Calculated properties

Task: estimate the r2SCAN-D4//ωB97X-D3(BJ) result for an intermediate in the gas-phase ligand-exchange reaction BBr₃ + BH₃ → BHBr₂ + BH₂Br (spin singlet, original and newly formed bonds coexisting) (remark: not checked against measurements).
Answer: H − H(separated reactants) at 298 K -60.5 kJ mol⁻¹

Task: estimate the ωB97M-V//ωB97X-D3(BJ) result for the gas-phase AlF₃ + BCl₃ ligand-exchange product complex before dissociation into AlClF₂ and BCl₂F (spin multiplicity 1) (remark: not checked against measurements).
Answer: H − H(separated reactants) at 298 K -114.9 kJ mol⁻¹

Q: What does PW6B95-D3(BJ)//ωB97X-D3(BJ) give for the reactant complex of the gas-phase reaction Ru(EtCp)(dmpd) + Si(OH)(NH2)3 → Ru(OSi(NH2)3)(dmpd) + EtCpH (singlet; second reactant: a molecular model of a silanol on nitride; surface modeled: silicon nitride; EtCpH: 1-ethylcyclopentadiene, dmpd: 2,4-dimethylpentadienyl) (remark: not checked against measurements)?
A: The H − H(separated reactants) at 298 K is -35.1 kJ mol⁻¹.

Task: estimate the PW6B95-D3(BJ)//ωB97X-D3(BJ) result for the product complex of the gas-phase reaction Mo(N(CH3)2)4 + SiH3OH → Mo(N(CH3)2)3(OSiH3) + HN(CH3)2 (singlet; second reactant: a molecular model of a lone silanol, in its smallest model; surface modeled: silica) (remark: not checked against measurements).
Answer: H − H(separated reactants) at 298 K -67.3 kJ mol⁻¹

Q: What does r2SCAN-D4//ωB97X-D3(BJ) give for the reactant complex of the gas-phase abstraction SiH(CH3)3 + O → Si(CH3)3 + OH (triplet) (remark: not checked against measurements)?
A: The H − H(separated reactants) at 298 K is -15.7 kJ mol⁻¹.

Task: estimate the PW6B95-D3(BJ)//ωB97X-D3(BJ) result for an intermediate of the gas-phase ligand exchange HfF4 + SiH2Cl2 → HfHF3 + SiHCl2F (singlet, with both the old and the new bonds) (remark: not checked against measurements).
Answer: H − H(separated reactants) at 298 K 57.2 kJ mol⁻¹

Task: estimate the PBE0-D3(BJ)//ωB97X-D3(BJ) result for the Mo(CO)₅···B(OH)(OSiH₃)₂ precursor complex en route to MoH(OB(OSiH₃)₂)(CO)₅ in the gas phase (singlet; second reactant: a molecular model of boron's hydroxyl; surface modeled: silica) (remark: not checked against measurements).
Answer: H − H(separated reactants) at 298 K -72.7 kJ mol⁻¹

Q: What does r2SCAN-D4//ωB97X-D3(BJ) give for the product complex of the gas-phase protolysis Rh(acac)3 + HCl → Rh(acac)2Cl + Hacac (singlet; Hacac: acetylacetone (enol), acac: acetylacetonate) (remark: not checked against measurements)?
A: The H − H(separated reactants) at 298 K is -26.9 kJ mol⁻¹.

Q: What does ωB97M-V//ωB97X-D3(BJ) give for an intermediate in the gas-phase formation of IrH₂(CH₂CHCH₂)(CO)₂ from Ir(CH₂CHCH₂)(CO)₂ and H₂ via oxidative addition (spin singlet, original and newly formed bonds coexisting) (remark: not checked against measurements)?
A: The H − H(separated reactants) at 298 K is 19.4 kJ mol⁻¹.

Q: What does ωB97M-V//ωB97X-D3(BJ) give for an intermediate of the gas-phase silylation Rh(cod)Cp + SiH4 → Rh(SiH3)(cod) + CpH (singlet, whose only reacting bonds are the old Rh-C and the new Rh-Si; cod: 1,5-cyclooctadiene) (remark: not checked against measurements)?
A: The H − H(separated reactants) at 298 K is 80.0 kJ mol⁻¹.

Q: What does ωB97M-V//ωB97X-D3(BJ) give for the gas-phase encounter complex of HN(CH₃)₂ and Si(OCH₃)(OSiH₃)₃ leading to Si(OH)(OSiH₃)₃ and N(CH₃)₃ (singlet; second reactant: a molecular model of a methoxy group; surface modeled: silica) (remark: not checked against measurements)?
A: The H − H(separated reactants) at 298 K is -29.3 kJ mol⁻¹.

Task: estimate the PBE0-D3(BJ)//ωB97X-D3(BJ) result for the pre-addition complex of MoOF₄ with N₂H₄ en route to Mo(NH₂NH)(OH)F₄ in the gas phase (spin multiplicity 1) (remark: not checked against measurements).
Answer: H − H(separated reactants) at 298 K -64.7 kJ mol⁻¹